First-principles data

Within r2SCAN+rVV10, Cl3InRbTl (space group No. 12) is found to have a mean atomic volume of 31.7 Å3/atom.